Calculated properties

Q: What does DFT-r2SCAN give for CaSnWO6 (space group P312, No. 149)?
A: The lowest optical phonon at the zone centre (negative if imaginary) is 65.21 cm⁻¹, the mean electronic relative permittivity is 4.073, the long-wavelength refractive index (mean over directions) is 2.018 and the birefringence (extraordinary less ordinary index) is -0.317.

Q: What does MS1 give for CsAg2Br3 (space group Immm, No. 71)?
A: The mean electron effective mass is 0.31 electron masses.